DFT results

NaKCsP [P-3m1], neutral v_K, 32-atom cell by mBEEF -> net spin magnetic moment per cell 1 Bohr magnetons, maximum atom-resolved spin moment 0.167 Bohr magnetons
SnRh2Y3 [P4/mmm], (101) face, 9.7 Å film by HSE06 -> work function φ 3.11 eV
Ti3Sn [Pm-3m], V substituting for Sn, 1 in 8 by HSEsol -> N(E) within ~0.4 eV of E_F 0.861 states/eV per atom
Ti3MoC4 [R-3m] by PBEsol -> N(E) within ~0.4 eV of E_F 0.302 states/eV per atom
ZrCuGa [Pnma] by HISS -> theoretical band-gap energy 0.00 eV
Al3In2PAs4 [Cm] by HSE06 -> theoretical band-gap energy 1.80 eV
Zn2CoTi3 [P4/mmm] by MACE-MPA-0 (machine-learned potential) -> softest optical mode frequency at q = 0 (negative if unstable) 85.62 cm⁻¹
Pd4PtZr [F-43m] by EAM (force field) -> ν_VRH 0.392, longitudinal wave speed c_L in a polycrystal 4.698 km/s, shear sound speed (polycrystalline) 1.979 km/s, Debye temperature from elastic constants 261.4 K
SrPtGa3 [I4mm], Zn substituting for Pt, 1 in 5 by HSE06 -> N(E) within ~0.4 eV of E_F 0.351 states/eV per atom
SrCuNiP2 [I-4m2], (100) surface, 8.0 Å film by HSE06 (remark: doubtful: it includes the strain energy of another functional's geometry) -> surface energy γ 1.04 J/m²
Pd7Ca [Fm-3m], Co_Pd (next to 12 Pd), 1 in 28 by HSE06 -> N(E) within ~0.4 eV of E_F 0.400 states/eV per atom, maximum atom-resolved spin moment 2.637 Bohr magnetons
InNiSc2 [P4/mmm], neutral C_i, 32-atom cell, from the pure elements by LDA (remark: doubtful: it includes the strain energy of another functional's geometry) -> defect formation energy -1.14 eV
HfFe4Ge6 [I-42m], (001) surface, 8.6 Å film by r²SCAN -> ⟨d_NN⟩ 2.382 Å, film thickness measured between the outermost atomic centers 7.730 Å, closest atom–atom distance 2.260 Å
MgY2Sn9 [P4/mmm], Lu substituting for Y, 1 in 4 by HSE06 -> substitution energy E_sub 0.47 eV
RhCr2 [Fd-3m] by PBEsol -> N(E) within ~0.4 eV of E_F 0.884 states/eV per atom
GeSi13 [R3m], P substituting for Si (site 2 of 13), 2.56% P by r²SCAN -> a-axis lattice constant 3.853 Å, cell length c 65.89 Å, mean distance between the dopant and its 4 nearest neighbours 2.342 Å, relative change in volume per atom -0.619 %
SrIr2CuGa4 [R-3m] by PET-OMat-S (machine-learned potential) -> ΔH_f -0.37 eV atom⁻¹
AlGa2P2Sb [Imm2], (100) face, 8.0 Å film by r²SCAN+SOC -> ionisation energy 5.43 eV
ZnAg6Ca2 [P-3m1], (10-10) face, 10.1 Å film by PBEsol+D3 (remark: doubtful) -> N(E) within ~0.2 eV of E_F 0.421 states/eV per atom
Cu2Nb3 [I4/mmm] by PET-MAD-S 1.6 (machine-learned potential) -> Hill-averaged shear modulus G_H 43.44 GPa, isotropic Young's modulus in the Voigt–Reuss–Hill (VRH) scheme 118.7 GPa, single-crystal elastic constant C11 185.7 GPa, single-crystal elastic constant C12 150.7 GPa, single-crystal elastic constant C13 105.3 GPa, single-crystal elastic constant C33 236.8 GPa
Ba3AlSb2O9 [P-3m1] by PBEsol -> N(E) within ~0.4 eV of E_F 0.066 states/eV per atom
L12 Ni3Mn [Pm-3m], Cd_Mn, 1 in 8 by PBEsol -> substitution energy E_sub 0.95 eV
ZnCd2MgO4 [C2/m], (010) face, 6.3 Å film by HSE06 -> conduction band minimum below the vacuum level 4.11 eV
In3AgTi12 [P4/mmm], neutral v_Ti (site 1 of 5), 32-atom cell by r²SCAN -> N(E) within ~0.4 eV of E_F 1.247 states/eV per atom